Computed values

CuScGaF$_{7}$ [P$\bar{1}$, No. 2] by r²SCAN+D4 -> volume 14 Å³ per atom
Fe$_{3}$Co$_{4}$Ga [R$\bar{3}$m, No. 166] by r2SCAN -> density 8.57 g/cm³, energy above competing phases -3 meV/atom, cohesive energy 4.71 eV/atom, states at Fermi level 0.15 per eV per atom
LiIn$_{2}$AsS$_{2}$ [I$\bar{4}$m2, No. 119], (001) facet by r2SCAN -> ionization energy 4.8 eV
NaBa$_{4}$Be$_{2}$Zr$_{2}$B$_{6}$O$_{18}$ICl$_{2}$ [P4$_{2}$nm, No. 102] by r²SCAN, for one domain at 0 K -> size of the longitudinal piezoelectric coefficient d along c 22.4 pC/N
CsRbMgGeTe$_{4}$ [C2, No. 5] by r²SCAN+rVV10 -> bulk modulus 13 GPa
Li$_{4}$Au$_{2}$InSn [R3m, No. 160] by r2SCAN -> magnetic moment 0.0 μB per atom
PbWO$_{4}$ [I4$_{1}$/amd, No. 141] by r2SCAN -> formation energy -2.0 eV per atom; vs expt.: PbWO4 (tetragonal, I41/a): formation enthalpy -1121.3 kJ/mol, or -1.9369 eV/atom (298 K)
CuTiO$_{3}$ [P$\bar{1}$, No. 2] by HSEsol, of the electrons alone, at long wavelengths -> refractive index 2.291, birefringence 0.282
Li$_{3}$Y$_{3}$Se$_{2}$O$_{12}$ [Ia$\bar{3}$d, No. 230] by HSE06 -> formation energy -2.2 eV per atom
FeCrF$_{6}$ [P312, No. 149] by r²SCAN+U -> energy above competing phases 23 meV/atom
Y$_{2}$Bi$_{2}$O$_{7}$ [P2$_{1}$, No. 4] by r2SCAN -> largest coupling of a longitudinal thickness vibration 7.3 %, largest longitudinal piezoelectric strain coefficient 11.4 pC/N, largest longitudinal piezoelectric stress coefficient 1.80 C/m², largest transverse coefficient e31,f of a clamped film 0.80 C/m², largest longitudinal piezoelectric voltage coefficient 48.1 mV m/N, largest harvesting figure e31,f²/ε 3.3 GPa
BaGe2 [P-3m1], (11-22) surface by r2SCAN -> work function 3.0 eV
Sr$_{3}$Ca$_{2}$Ge$_{2}$N$_{6}$ [C2/m, No. 12], (11$\bar{2}$) facet by r2SCAN -> surface energy 0.9 J/m²
MgCu2-type CaAl$_{2}$ by r2SCAN -> phonon-limited resistivity at 300 K along the best direction in r2SCAN, with any correction for spin-orbit coupling 10.13 μΩ cm, product of density and phonon-limited resistivity at 300 K 25.0 μΩ cm g/cm³
La$_{2}$Sc$_{3}$S$_{6}$ [C2/m, No. 12] by r²SCAN, for the best-conducting or the mean polarisation (remark: above a zero of ε1 at 1.84 eV that is too damped to count) -> energy of the lowest plasmon for the best-conducting or the mean polarisation 11.74 eV
Cu$_{2}$TaNbO$_{6}$ [C2/m, No. 12] by r²SCAN+U -> volume 14 Å³ per atom